DFT results

* NaC₁₀NF₁₄ (P1̄): r2SCAN meta-GGA ΔHf -1.21 eV per atom
* alpha-ZnAl₂S₄: rev-vdW-DF2 ΔHf -1.12 eV per atom
* Sc2SnTe4 (Pnma): r2SCAN meta-GGA ΔHf -1.07 eV per atom
* Sc7In3 (Immm): r2SCAN meta-GGA ΔHf -0.42 eV per atom
* Pd8Au2Al (C2/m): r2SCAN meta-GGA ΔHf -0.29 eV per atom
* AgIn₂AsS₂ (I4̄m2): r2SCAN meta-GGA ΔHf -0.49 eV per atom
* PbSnS3 (Pnma): HSE06+D3 ΔHf -0.57 eV per atom
* inverse perovskite Nd₃PbN: r2SCAN meta-GGA ΔHf -1.04 eV per atom
* Hf₂Zr₃Ge₄ (P2₁/c): r2SCAN meta-GGA ΔHf -0.82 eV per atom
* Hg₄ZnSe₅ (R3m): r2SCAN+rVV10 ΔHf -0.33 eV per atom
* Na₂Al₂Te₃S (P1): r2SCAN+rVV10 ΔHf -0.94 eV per atom
* Fe₂Co₅Si (Pbam): r2SCAN meta-GGA ΔHf -0.17 eV per atom
* Ti₆Sn₂As (P6̄2m): r2SCAN meta-GGA ΔHf -0.57 eV per atom
* BiAlO3 (Pcca): HSE06 hybrid DFT ΔHf -2.10 eV per atom
* Rb₂Mg₂S₃ (C2/m): HSE06 hybrid DFT ΔHf -1.45 eV per atom
* Ti4TaAl3 (P4/mmm): r2SCAN meta-GGA ΔHf -0.34 eV per atom
* SrAuIn₃ (I4mm): r2SCAN meta-GGA ΔHf -0.57 eV per atom
* AgScSe₂ (P2₁2₁2₁): r2SCANh ΔHf -1.32 eV per atom
* Ca₃MgSe₄ (P4/mmm): HSEsol ΔHf -2.01 eV per atom
* antiperovskite Ca₃BiN (Pm3̄m): HSE06 hybrid DFT ΔHf -1.08 eV per atom
* ScRu₂B₃ (Cmcm): r2SCAN meta-GGA ΔHf -0.67 eV per atom
* TlZr₃N₂ (P6₃/mmc): r2SCAN meta-GGA ΔHf -1.36 eV per atom
* CaBi₃O₆ (R3̄): r2SCAN meta-GGA ΔHf -1.56 eV per atom